[r2SCAN+U] Ba2CuTaO6 [Fm-3m]: ΔE_f = -2.66 eV/atom
[r²SCAN] CsVN2 [Cmce]: ΔE_f = -0.94 eV/atom
[r²SCAN] Hf3BeB4C [P-6m2, hexagonal]: ΔE_f = -0.92 eV/atom
[r2SCAN+U] nickel rhodite (NiRh2O4) [Imma, orthorhombic]: ΔE_f = -1.01 eV/atom
[rev-vdW-DF2] CdI2-type iridium ditelluride: ΔE_f = -0.24 eV/atom
[r2SCAN+U] Ca2FeOsO6 [R32]: ΔE_f = -2.28 eV/atom
[r²SCAN] Mo3Ir [Pm-3n, cubic]: ΔE_f = -0.10 eV/atom
[r2SCAN+U] tristrontium tungstate (Sr3WO6) [P21/c, monoclinic]: ΔE_f = -2.98 eV/atom
[r²SCAN] K2Ag3S2I [R-3m, rhombohedral]: ΔE_f = -0.77 eV/atom
[r²SCAN] ZnGe3Si4As2 [I-4m2, tetragonal]: ΔE_f = -0.08 eV/atom
[r²SCAN] Ta8O [I4/mmm, tetragonal]: ΔE_f = -0.48 eV/atom
[r²SCAN] K8Na6Cu30Au15 [P4/mmm, tetragonal]: ΔE_f = -0.11 eV/atom
[r²SCAN] Ba3Ga2Ge4 [I41/amd, tetragonal]: ΔE_f = -0.57 eV/atom
[HSEsol] GeSe [P63mc]: ΔE_f = -0.14 eV/atom [experiment: GeSe (Pnma): formation enthalpy -50.3 kJ/mol (298.15 K)]
[r²SCAN] Na2TaWO6 [R32, rhombohedral]: ΔE_f = -2.58 eV/atom
[r²SCAN] RbZn2Sb2 [I4/mmm, tetragonal]: ΔE_f = -0.34 eV/atom
[r²SCAN] Dy2Pd2Pb [P4/mbm, tetragonal]: ΔE_f = -0.93 eV/atom
[r2SCAN+rVV10] AgCd [Pm-3m]: ΔE_f = -0.07 eV/atom [experiment: formation enthalpy -10.9 kJ/mol, or -0.0565 eV/atom (298 K)]
[r2SCAN+rVV10] Ba3Bi2O [Cmcm, orthorhombic]: ΔE_f = -1.66 eV/atom
[r²SCAN] HfGe [Cmcm, orthorhombic]: ΔE_f = -0.67 eV/atom
[r2SCAN+rVV10] LiInSi [F-43m]: ΔE_f = -0.06 eV/atom
[HSE06] barium pyrocarbonate (BaC2O5) [Pna21, orthorhombic]: ΔE_f = -1.93 eV/atom
[r²SCAN] PtHfO4 [Cmmm]: ΔE_f = -2.16 eV/atom
[r²SCAN] Lu2PdSi3 [Pmma, orthorhombic]: ΔE_f = -0.86 eV/atom